formula  space group  case  theory  calculated energy gap [eV]
HfZr$_2$GeO$_8$  P2/m  -  rSCAN  2.31
Mo$_3$ZrN$_2$  Amm2  at 15 GPa  r2SCAN+rVV10  0.00
Mg$_3$ZnS$_2$Se$_2$  P3m1  on the lattice of Cd3ZnS2Se2  hybrid DFT (HSE06)  2.93
Li2ClBr  Amm2  -  DFT (r2SCAN)  5.05